{"compound": "C₉H₆Cu₃O₉", "space_group": "P2₁/m, No. 11", "method": "r2SCAN+rVV10", "volume per atom [Å^3/atom]": 9.8}
{"compound": "Li₄U₃NpS₈", "space_group": "R3̄m, No. 166", "system": "237Np Mössbauer effect", "method": "DFT-r2SCAN", "Np Mössbauer isomer shift with respect to NpAl₂ [mm/s]": 19}
{"compound": "Sr₂Ag", "space_group": "Pnma, No. 62", "method": "DFT-r2SCAN", "Ag-site V_zz [×10²¹ V/m²]": 2.33, "asymmetry parameter of the electric field gradient at Ag": 0.87}
{"compound": "MnP₄O₁₁", "space_group": "P1̄, No. 2", "method": "r2SCAN+U shifted to the HSE06 gap", "direct optical absorption onset E_onset at 1 μm⁻¹ [eV]": 6.52, "calculated absorption onset relative to the band gap [eV]": 1.28, "direct optical absorption onset E_onset at 10 μm⁻¹ [eV]": 8.55, "optical absorption coefficient for vertical transitions at a wavelength of 589 nm [per μm]": 0.00, "photovoltaic efficiency limit of a 0.5 μm film from direct optical transitions [%]": 0.0}